DFT results

WC run on Nb10MoWSn4 (I-42m) (remark: doubtful: it includes the strain energy of another functional's geometry) finished: mixing enthalpy with respect to P-4m2 Nb5MoSn2 and P-4m2 Nb5WSn2 = -0.170 meV atom⁻¹